First-principles data

r²SCAN+rVV10 run on indium gallium zinc oxide in #160 finished: shear modulus = 63 GPa, Young's modulus = 169 GPa
DFT-r2SCAN run on lead sesquioxide in #14 finished: shear modulus = 37 GPa, Young's modulus = 96 GPa
DFT-r2SCAN run on C3Nb2Ti in #12 finished: shear modulus = 212 GPa, Young's modulus = 514 GPa
DFT-r2SCAN run on Hf3MgN in #63 finished: shear modulus = 78 GPa, Young's modulus = 194 GPa
DFT-r2SCAN run on Ca2Lu6O12Sr in #174 finished: shear modulus = 75 GPa, Young's modulus = 190 GPa
r²SCAN+U run on Cr2Li3O6V in #12 finished: shear modulus = 85 GPa, Young's modulus = 211 GPa
DFT-r2SCAN run on O5Sc2Ti in #63 finished: shear modulus = 70 GPa, Young's modulus = 184 GPa
DFT-r2SCAN run on InN3Y4 in #194 finished: shear modulus = 79 GPa, Young's modulus = 194 GPa
DFT-r2SCAN run on AgInGeSe4 in I-4 finished: shear modulus = 17 GPa, Young's modulus = 44 GPa
DFT-r2SCAN run on Ba3O9W2 in #167 finished: shear modulus = 26 GPa, Young's modulus = 69 GPa
r²SCAN+rVV10 run on CaGa2Te4 in #97 finished: shear modulus = 17 GPa, Young's modulus = 43 GPa
DFT-r2SCAN run on La3N2Sb in #11 finished: shear modulus = 19 GPa, Young's modulus = 49 GPa
DFT-r2SCAN run on La2Mn2Co15 in R-3m finished: shear modulus = 46 GPa, Young's modulus = 123 GPa
r²SCAN+U run on iron(II) tungstate in #2 finished: shear modulus = 60 GPa, Young's modulus = 159 GPa
DFT-r2SCAN run on Ba3O8Ta2 in #166 finished: shear modulus = 28 GPa, Young's modulus = 74 GPa
r²SCAN+rVV10 run on indium monotelluride in #225 finished: shear modulus = 16 GPa, Young's modulus = 44 GPa
DFT-r2SCAN run on AlBa3O5 in #62 finished: shear modulus = 32 GPa, Young's modulus = 85 GPa
DFT-r2SCAN run on ZnBe2Te3 in Cc finished: shear modulus = 36 GPa, Young's modulus = 88 GPa
r²SCAN+rVV10 run on Cd4Te3Se in I-42m finished: shear modulus = 14 GPa, Young's modulus = 37 GPa
DFT-r2SCAN run on Ga3Nd2Zn2 in #63 finished: shear modulus = 53 GPa, Young's modulus = 129 GPa
DFT-r2SCAN run on CaOsO3 in Pnma finished: shear modulus = 75 GPa, Young's modulus = 201 GPa
r²SCAN+rVV10 run on Ga4GeSb2Se in #121 finished: shear modulus = 35 GPa, Young's modulus = 87 GPa
r²SCAN+rVV10 run on Lu2NiSn2 in C2/m finished: shear modulus = 41 GPa, Young's modulus = 107 GPa
r²SCAN+U run on barium pyrovanadate in #2 finished: shear modulus = 21 GPa, Young's modulus = 56 GPa
r²SCAN+rVV10 run on AgAlMg2S4 in #121 finished: shear modulus = 21 GPa, Young's modulus = 56 GPa
r²SCAN+D4 run on alpha-bismuth finished: shear modulus = 15 GPa, Young's modulus = 39 GPa; vs experiment: shear modulus = 12 GPa, Young's modulus = 32 GPa (in tension)
r²SCAN+rVV10 run on monoclinic copper germanium sulfide finished: shear modulus = 37 GPa, Young's modulus = 97 GPa
DFT-r2SCAN run on IrMn2 in #65 finished: shear modulus = 110 GPa, Young's modulus = 271 GPa
DFT-r2SCAN run on Rh2Sn3S3 in R-3 finished: shear modulus = 59 GPa, Young's modulus = 149 GPa
DFT-r2SCAN run on AuS4V2 in #44 finished: shear modulus = 30 GPa, Young's modulus = 76 GPa
DFT-r2SCAN run on CsF7Sb2 in #15 finished: shear modulus = 10 GPa, Young's modulus = 24 GPa
r²SCAN+rVV10 run on CdClSbSe2 in #62 finished: shear modulus = 16 GPa, Young's modulus = 43 GPa